Within r2SCAN, S_Si at the 90° Shockley partial in silicon in Fd-3m, #227 (Burgers vector 1/6⟨112⟩, line along ⟨110⟩, glide plane (111), core structure: glide set, with the double-period reconstruction, one defect per 15.4 Å of line) is found to have a shortest interatomic distance from S in the bulk crystal (charge state +1) of 2.44 angstrom, a q_Löwdin(S), bulk, defect charge +1 of -0.08 e and a m_Hirshfeld(S) in the bulk, q = +1 of 0.06 μB. Within r2SCAN, S substituting for P at the P core of a 90° Shockley partial in indium(III) phosphide in F-43m, #216 (Burgers vector 1/6⟨112⟩, line along ⟨110⟩, glide plane (111), core structure: glide set, with the double-period reconstruction, one defect per 16.7 Å of line) is found to have a nearest-neighbor distance of S at the dislocation core, charge state +1 of 2.56 angstrom, a Löwdin Q(S), core site, charge state +1 of -0.26 e, a separation between the most favourable binding site and the centre of the dislocation core in charge state +1 of 4.3 angstrom and an excess Voronoi cell volume in the defect-free core at its preferred segregation site (charge state +1) of -5.9 %.